Calculated properties

At the transition-state theory on optB88-vdW//r2SCAN+rVV10 level, (1-ethyl-1,4-cyclohexadiene)(ethylbenzene)ruthenium adsorbed on a full inhibitor layer of acetic acid (bound by AcOH → C2H3O2* + ½ H2; 6.7 per nm²), less one molecule per cell, on bare Cu(111) (1.48 nm² cell) (remark: not checked against measurements; with estimated vibrations) shows a molecular desorption activation energy from the local Arrhenius slope at 250 °C of 0.76 eV, a log10 k$_{des}$ (k$_{des}$ in s⁻¹) for desorption of the intact molecule at 150 °C of 10.0, a log10 k$_{des}$ (k$_{des}$ in s⁻¹) for desorption of the intact molecule at 250 °C of 11.8 and a log10 k$_{des}$ (k$_{des}$ in s⁻¹) for desorption of the intact molecule at 350 °C of 12.9.
According to r2SCAN+rVV10, MoCl5 adsorbed on clean Ru(10$\bar{1}$0) (in-plane cell area 0.92 nm²) (remark: r2SCAN+rVV10's magnetism here may be an artefact) has a shortest Mo–Ru distance between the molecule and the surface (Mo in the molecule, Ru in the surface) of 2.68 Å, a shortest Cl–Ru distance between the molecule and the surface (Cl in the molecule, Ru in the surface) of 2.34 Å, a maximum Mo-Cl bond elongation upon adsorption of 14 % and a total Bader charge of the adsorbed molecule of -1.06 e.
At the optB88-vdW//r2SCAN+rVV10 level, the reaction O-H* + Ru(dmbd)(CO)3 → O-Ru(CO)3(dmbd·H)* (Ru(dmbd)(CO)3 = tricarbonyl(2,3-dimethylbutadiene)ruthenium) on amorphous InGaZnO$_4$ with 6.9 OH/nm² (in-plane cell area 1.16 nm²) (remark: not checked against measurements; one patch of a glass that a learned potential made; the slab has a lower form) shows a reaction energy before product desorption, relative to the separated reactants of 0.06 eV.
According to r2SCAN+rVV10, HfI4 adsorbed on a full inhibitor layer of aniline (bound by aniline → C6H6N* + ½ H2; 2.7 per nm²) on clean W(110) (in-plane cell area 1.48 nm²) (remark: not checked against measurements) has a molecular E$_{ads}$, negative for exothermic adsorption of -1.05 eV.